First-principles data

| formula | symmetry | theory | formation energy per atom [eV per atom] | expt. |
|---|---|---|---|---|
| V<sub>2</sub>NaF<sub>6</sub> | Pmn2<sub>1</sub> | r²SCAN | -3.17 | - |
| BeRbP | P2<sub>1</sub>/m | r2SCAN+rVV10 | -0.55 | - |
| In<sub>4</sub>K<sub>2</sub>O<sub>7</sub> | P-31m | r²SCAN | -1.78 | - |
| ZnYbCs<sub>2</sub>F<sub>6</sub> | Fm-3m | r2SCAN+rVV10 | -3.26 | - |
| CmB<sub>3</sub>C<sub>3</sub> | Pm-3n | r²SCAN | -0.05 | - |
| SnLi<sub>4</sub>S<sub>3</sub> | Pmmn | r²SCAN | -1.17 | - |
| K3CuS2 | P42/mcm | HSEsol | -0.94 | - |
| FeCuSiO<sub>4</sub> | I-4 | r2SCAN+rVV10 | -1.90 | - |
| SnLi | R-3m | r²SCAN | -0.30 | SnLi (ζ): formation enthalpy -70.2 kJ/mol |
| La2O2(O2) | C2/m | r²SCAN | -3.14 | - |
| VFe<sub>2</sub>S<sub>4</sub> | Cc | r2SCAN+rVV10 | -0.76 | - |
| HfAuGa | F-43m | r²SCAN | -0.57 | - |